Formula & Space group & measured & Functional & Result \\
\hline
tetragonal La2Pd3Ga4Sn & No. 115 & - & r2SCAN & Ga 4s orbital occupancy per atom 1.1; occupied Ga 4s band center relative to the Fermi level -6.46 eV; Ga 4p orbital occupancy per atom 2.1; occupied Ga 4p band center relative to the Fermi level -2.70 eV; Sn 5s orbital occupancy per atom 1.2; occupied Sn 5s band center relative to the Fermi level -8.01 eV \\
tetragonal GdU4N4S5 & No. 139 & - & r2SCAN & atomic volume 17.9 A^3/atom \\
hexagonal Ba2Mg12Zn7 & No. 174 & - & r2SCAN & ρλ figure of merit along the worst transport axis 32.0 ×10⁻¹⁶ Ω m² \\
hexagonal DyMgAg & No. 189 & - & r2SCAN & hyperbolic bandwidth 0.00 eV; interband ε2 averaged over 800–2500 nm 40 \\
orthorhombic La2MnInSe5 & No. 36 & - & r²SCAN+rVV10 & mass density 6.19 g/cm^3 \\
rhombohedral Ag3In3SnS8 & No. 166 & - & r2SCAN & minimum Sn–S interatomic distance 2.58 Å; minimum In–S interatomic distance 2.62 Å; minimum Ag–S interatomic distance 2.75 Å \\
orthorhombic aluminium oxide (Al2O3) & No. 58 & Al2O3 (phase not stated): cohesive energy = 730 kcal/mol, or 6.33 eV per atom, density = 3980 kg/m³, or 3.98 g/cm³ (ceramic, 99.5% Al2O3) & r2SCAN & E above hull 134 meV atom⁻¹; cohesive energy (E_coh) 6.32 eV atom⁻¹; mass density 2.54 g/cm^3 \\
orthorhombic Sc5As2S & No. 62 & - & r2SCAN & average Bader volume of Sc 13.1 Å3; average Bader volume of As 30.2 Å3; average Bader volume of S 25.4 Å3 \\